Calculated properties

Ba4AgP (P4/mmm) was studied in DFT (r2SCAN), where its spin polarisation of the current equals 29 %.